1. Ti3BO (space group Cmcm): the RPA on the bulk modulus (on r2SCAN's orbitals) B0 (RPA) 200 GPa
2. molybdenum cobalt silicide Mo4Co3Si5 (space group #38): the RPA on the bulk modulus (on r2SCAN's orbitals) B0 (RPA) 243 GPa
3. ZrOs8B (space group P-31m): the RPA on the bulk modulus (on r2SCAN's orbitals) B0 (RPA) 343 GPa
4. tungsten silicide WSi (space group #129): the RPA on the bulk modulus (on r2SCAN's orbitals) B0 (RPA) 248 GPa
5. CNTi2 (space group #166): the RPA on the bulk modulus (on r2SCAN's orbitals) B0 (RPA) 275 GPa
6. dhcp lanthanum: the RPA on the bulk modulus (on r2SCAN's orbitals) B0 (RPA) 28 GPa [experiment: bulk modulus 24.5 GPa]
7. orthorhombic-II zirconium dioxide: the RPA on the bulk modulus (on r2SCAN's orbitals) B0 (RPA) 255 GPa [experiment: bulk modulus 332 GPa (cotunnite, high-pressure phase)]
8. rhenium silicide Re2Si (space group #62): the RPA on the bulk modulus (on r2SCAN's orbitals) B0 (RPA) 314 GPa
9. MoAl5 (space group P6322): the RPA on the bulk modulus (on r2SCAN's orbitals) B0 (RPA) 116 GPa
10. Hf2Si (space group Fddd): the RPA on the bulk modulus (on r2SCAN's orbitals) B0 (RPA) 150 GPa
11. tungsten rhenium osmium carbide WRe4OsC3 (space group #187): the RPA on the bulk modulus (on r2SCAN's orbitals) B0 (RPA) 404 GPa
12. YPtAuCd (space group F-43m): the RPA on the bulk modulus (on r2SCAN's orbitals) B0 (RPA) 121 GPa
13. cerium tantalum carbide CeTaC2 (space group #166): the RPA on the bulk modulus (on r2SCAN's orbitals) B0 (RPA) 222 GPa
14. zirconium nitride Zr7N8 (space group #2): the RPA on the bulk modulus (on r2SCAN's orbitals) B0 (RPA) 246 GPa
15. magnesium silicide MgSi (space group #11): the RPA on the bulk modulus (on r2SCAN's orbitals) B0 (RPA) 65 GPa
16. titanium tantalum niobium carbide TiTaNb2C4 (space group #166): the RPA on the bulk modulus (on r2SCAN's orbitals) B0 (RPA) 304 GPa